Calculated properties

* U4PdPt3Au16 (P-43m): r2SCAN (remark: doubtful: it includes the strain energy of another functional's geometry) mixing enthalpy with respect to F4̄3m UPdAu₄ and F4̄3m UPtAu₄ -57.42 meV atom⁻¹
* U4Pd3PtAu16 (P-43m): r2SCAN (remark: doubtful: it includes the strain energy of another functional's geometry) mixing enthalpy with respect to F4̄3m UPdAu₄ and F4̄3m UPtAu₄ -170.1 meV atom⁻¹